{"formula": "hydroxyl-terminated α-Al2O3(0001) at a bridging OH coverage of 15.3 nm⁻²", "case": "Al atom (in CH3AlClO3; bonded to O and Cl, and to 3 O of the surface) of the adsorbed product of the step O-AlMeCl* + O3 → O-AlCl(OOOMe)* (earlier: AlMe2Cl monomer binds at O-H and loses Me as CH4), adsorbed at a surface density of 0.73 × 10¹⁴ per cm²", "xc": "r2SCAN ΔSCF on r2SCAN+rVV10 geometries", "remark": "not checked against measurements; the product may have lower forms", "Al 2p3/2 core-level shift with respect to Al bound to 2 C and Cl in gaseous dimethylaluminum chloride [eV]": -2.01, "initial-state effect on the Al 2p3/2 BE shift relative to the Al atom bonded to 2 C and Cl in AlMe2Cl vapor [eV]": -0.99, "Al 2p3/2 core-level shift, final-state (screening) term, referenced to Al bound to 2 C and Cl in gaseous Al(CH3)2Cl [eV]": -1.02}
{"formula": "otherwise uncovered Si0.5Ge0.5(001)-2×1, commensurate with the silicon lattice at −2.0% strain", "case": "reaction Si2H5* → SiH2* + SiH3* (decomposition of an adsorbed fragment; the group's SiH3 moves to a surface Si atom that is two bonds from its site, and its Si atom bonds to a surface Ge atom that is two bonds from its site) at the two atoms of one dimer (Si-Si2H5 and Si-H), cell cross-section 2.36 nm² parallel to the surface", "xc": "RPBE//r2SCAN+rVV10", "remark": "r2SCAN+rVV10 missed its lab check on barriers; a lower path may exist; one random arrangement of the alloy; the reference surface isn't in its lowest form", "reaction barrier, largest energy increase from a minimum to a saddle [eV]": 1.89}
{"formula": "monoclinic Ga2O3", "case": "vanadium atom occupying a Ga lattice site, 1×10²⁰ defects per cm³ on octahedral gallium sites, each of charge +2, ignoring scattering by free electrons and holes, mean over crystal directions", "xc": "HSE06 (partly with r2SCAN force constants) + T-matrix and Boltzmann transport", "remark": "the same calculation in r2SCAN missed its lab check on dopants that give free carriers; the change in the bonds probably reaches beyond the atoms calculated", "lattice thermal conductivity κL at room temperature in the mass-only approximation for defect scattering [W m-1 K-1]": 16.1}
{"formula": "ferroelectric LiNbO3", "sg": "No. 161", "case": "Ag(Nb) center, Δμi = 0 for all elements, relative to the elemental phases", "xc": "r2SCAN with HSE06 band edges", "remark": "not checked against measurements", "formation energy with the Fermi level at midgap [eV]": 11.69, "stable charge state q at midgap EF [e]": -2}
{"formula": "HfO2 (polar orthorhombic Pca2₁) doped with Be on 3.12% of the cation sublattice and charge-balanced by vacancies on 1.56% of O sites", "case": "epitaxially strained to the (111) plane of the polar phase at +2% biaxial strain, in its own lowest-energy orientation, single Hf31BeO63 SQS", "xc": "r2SCAN+rVV10", "remark": "not checked against measurements", "shortest lattice parameter of the pseudocubic cell [angstrom]": 5.060, "pseudocubic lattice parameter bpc, with apc ≤ bpc ≤ cpc [angstrom]": 5.077, "longest pseudocubic lattice constant [angstrom]": 5.279}
{"formula": "the aqueous cleavage of the Si-N bond of Si(OSiH3)(NH2)2-NHSiH3 (a cluster model of silicon oxynitride) by HF2⁻ with NH4⁺", "case": "3 further explicit waters, etchant at 1 mol/L, its parts already together, an alternative to the lowest path found, associative path", "xc": "ωB97M-V/SMD//B3LYP-D4", "remark": "this method missed its lab check; ωB97M-V's Si-N barriers are far below those from measured etch rates", "Gibbs free energy of activation ΔG‡ at 25 °C for the greatest climb from the reactants or any previously reached minimum [kJ/mol]": 77.6}
{"formula": "AlH2(CH3) + BH3 → AlH3 + BH2CH3 (gas-phase ligand exchange)", "xc": "PBE0-D3(BJ)//ωB97X-D3(BJ)", "remark": "not checked against measurements", "ΔrH(298 K) [kJ/mol]": -14.1}
{"formula": "Ga-Zn-O in the amorphous phase (Ga:Zn at. ratio 1:5)", "case": "metal atom (of those within 4 Å) whose 1s level changes most at an O vacancy (charge +2)", "xc": "LAK ΔSCF on r2SCAN geometries", "remark": "not checked against measurements; a learned potential made the glass; without the cell's charged background, about 0.2 eV higher per unit of positive charge; some sites include a lasting rearrangement of the glass", "mean Ga 2p core-level binding-energy shift over 4 Ga sites (relative to the Ga mean in the defect-free film) [eV]": 0.91, "Ga 2p XPS binding-energy shift from the element's average in the defect-free film (lowest of 4 sites occupied by Ga) [eV]": 0.61, "Ga 2p core-level binding energy shift relative to the Ga average in the defect-free film (maximum over 4 sites where the atom is Ga) [eV]": 1.19, "mean Zn 2p core-level binding-energy shift over 25 Zn sites (relative to the Zn mean in the defect-free film) [eV]": 0.91, "Zn 2p XPS binding-energy shift from the element's average in the defect-free film (lowest of 25 sites occupied by Zn) [eV]": -0.13, "Zn 2p core-level binding energy shift relative to the Zn average in the defect-free film (maximum over 25 sites where the atom is Zn) [eV]": 1.87}
{"formula": "Si–N bond cleavage in the silicon nitride cluster model Si(OH)2F-NHSiH3 by HF with H3PO4 in aqueous solution", "case": "1 M pre-complexed etchant, +3 explicit H2O, associative route", "xc": "ωB97M-V/C-PCM//B3LYP-D4", "remark": "this method missed its lab check; ωB97M-V's Si-N barriers are far below those from measured etch rates", "Gibbs free energy of activation ΔG‡ at 25 °C for the greatest climb from the reactants or any previously reached minimum [kJ/mol]": 57.6, "log10(k_Eyring/s⁻¹) per bond at 25 °C with 1 mol/L pre-associated etchant": 2.7}
{"formula": "the reaction Ir(hfac)(CO)2* → Ir(hfac)(CO)* + CO* on Ir(100)", "case": "hfac: hexafluoroacetylacetonate", "xc": "r2SCAN+rVV10//rev-vdW-DF2", "remark": "this method puts whole depositions too far uphill; a bond is so stretched that an adsorbate may be little more than its pieces", "reaction energy relative to isolated adsorbed species, without coadsorbate interactions [eV]": -0.99}
{"formula": "CH3CH2OH(ads) → CH2CH2OH(ads) + H(ads) on acetylacetonate-covered Ru(0001) (2.5 ligands/nm²)", "case": "1.59 nm² cell, acac: acetylacetonate", "xc": "harmonic transition-state theory on r2SCAN+rVV10//rev-vdW-DF2", "remark": "the same calculation in rev-vdW-DF2 missed its lab check on clean surfaces' barriers", "log10 kf(200 °C) in s⁻¹": 6.0, "log10 kf(300 °C) in s⁻¹": 7.1, "log10 kf(400 °C) in s⁻¹": 7.9, "300 °C reverse rate constant per site at unit coverages, log10(k/s⁻¹)": 9.9}
{"formula": "bond cleavage in adsorbed Al(CH2CHCH2)(N(CH3)2) yielding the adsorbates Al(CH2CHCH2) and N(CH3)2 on aluminum-terminated NiAl(100)", "xc": "optB88-vdW//rev-vdW-DF2", "remark": "this method puts whole depositions too far uphill", "reaction energy relative to isolated adsorbed species, without coadsorbate interactions [eV]": 0.02}
{"formula": "hexagonal La2O3", "sg": "No. 164", "case": "nearest-neighbor N(O)–Zr(La) pair, charge -2, at a 6-fold site of O, Cs symmetry, local vibrational mode: the only one, mainly a stretch of Zr-N", "xc": "DFT (r2SCAN)", "remark": "its lab check passed, but had no case like this", "harm. freq. [cm^-1]": 589, "harmonic vibrational frequency with the defect's ¹⁴N replaced by ¹⁵N [cm^-1]": 585}
{"formula": "rutile cell of 16 TiO2 formula units with substitution of 1 Ga for Ti and 1 Cl for O", "case": "single-domain Cm phase, lowest-energy configuration sampled, clamped at its stress-free lattice, 0 K, parent rutile axes ordered a ≤ b", "xc": "DFT (PBEsol)", "remark": "the same calculation in r2SCAN+rVV10 missed its lab check; the rutile cell can't hold a distortion that may lower it; the cell is polar, so this may be a frozen ferroelectric's response; undoped rutile TiO2 comes out much too soft", "lowest eigenvalue of ε(0)": 40.0, "intermediate principal value of the static permittivity tensor": 167, "maximum principal static relative permittivity": 264}
{"formula": "(110) surface of silicon with every outermost atom terminated by a single hydrogen atom", "case": "etch step (*Si)(*SiH)2Si(OCH3) + HF(g) → (*Si)(*SiH)SiF(OCH3) + *SiH2 (HF breaking the Si-Si chain bond), computational cell spanning 1.25 nm² in the surface plane", "xc": "r2SCAN+rVV10", "remark": "its k-points omit Γ, so the gap may be too wide", "highest occupied orbital energy of the initial slab on the absolute vacuum scale [eV]": -5.06, "position of the slab's lowest empty level prior to reaction, with the vacuum level set to zero [eV]": -2.97}
{"formula": "ZnSe (F-43m) at a substitutional Al doping level of 3.4×10²⁰ cm⁻³ (Zn-site dopant fraction x = 1.56%)", "case": "neutral dopants arranged periodically, fixed undoped r2SCAN cell, without spin-orbit interaction", "xc": "TASK on r2SCAN geometries", "remark": "the same calculation in HSE06 missed its lab check", "EF − E_VBM [eV]": 3.550, "shift of the absorption edge to higher energy [eV]": 0.819, "electron Drude effective mass [m0]": 0.321, "ωp (unscreened) [eV]": 1.21}